When the (110) surface plane of Bi₂Ge₂O₇ in C2/m (5.7 Å film) is calculated with r2SCAN+D3(BJ), the IP is 6.7 eV.
When a neutral ruthenium-on-yttrium antisite in Y₂RuNi₃Ga₄ in P4̄m2 (30-atom cell, from the pure elements) is calculated with DFT-PBEsol, the formation energy E_f is 3.9 eV.